According to SCAN, Au3Hg2In3Se8 (P-4) has a computed band gap Eg of 0.00 eV.